When the etch step (*Si)3Si(OH) + HCl(g) → (*Si)3SiCl + H2O(g) (HCl replacing OH) on OH-Si(111) (every atop Si site bearing one OH) (computational cell spanning 1.15 nm² in the surface plane) is calculated with transition-state theory on rev-vdW-DF2//r²SCAN+rVV10 (remark: r2SCAN+rVV10 missed its lab check on barriers; a higher saddle may lie on the way; a lower path may exist; the saddle covers only a later part of the step), the log10 of the reaction rate per free site in s⁻¹ from the gas phase at 1 Torr and 25 °C is 0.3, the log10 of the reaction rate per free site in s⁻¹ from the gas phase at 1 Torr and 250 °C is 0.9, the log10 of the reaction rate per free site in s⁻¹ from the gas phase at 1 Torr and 600 °C is 1.3, the log10 of the barrier-crossing rate constant in s⁻¹ from the path's initial state at 25 °C is 2.3, the log10 of the barrier-crossing rate constant in s⁻¹ from the path's initial state at 250 °C is 6.8 and the log10 of the barrier-crossing rate constant in s⁻¹ from the path's initial state at 600 °C is 9.2.
We ran HSE06 on r²SCAN geometries on an In atom (neighbours O at 2.07, 2.16, 2.16, 2.25 and 2.25 Å; nearest metal Ga at 2.97 Å; 2.15 Å from the defect) at an O vacancy (charge +1; the missing O was bonded to 3 In; nearest metals In at 1.8 Å, In at 2.0 Å, In at 2.2 Å, Zn at 3.2 Å and Zn at 3.4 Å) in amorphous InGaZnO4 of low density (4.75 g/cm³) (remark: a learned potential made the glass; this form is never the stable one in HSE06) and found that its l = 0 component of the spin population in the atom's PAW augmentation sphere is 0.005 electrons, its p-projected spin density integrated over the atomic PAW sphere is 0.003 electrons and its d spin density integrated over the atom's PAW sphere is 0.004 electrons.
We ran harmonic transition-state theory on RPBE//rev-vdW-DF2 on the reaction Ru(C2H5)(Cp)* → Ru(Cp)* + C2H5* on Ru(10-11) (remark: the barrier may be far too high, as the path may not begin at the reactant's lowest pose) and found that its 200 °C forward rate constant, log10(k/s⁻¹) is 8.9, its 300 °C forward rate constant, log10(k/s⁻¹) is 9.6, its 400 °C forward rate constant, log10(k/s⁻¹) is 10.1 and its log10 of the reverse rate coefficient in s⁻¹ per surface site at 300 °C, for unit coverages of the reacting species is 1.2.
We ran ωB97M(2)//PBE0-D3(BJ) on the gas-phase reaction HCOOH → COOH + H (remark: not checked against measurements) and found that its reaction enthalpy Δ$_{r}$H at T = 298 K is 411.1 kJ mol⁻¹.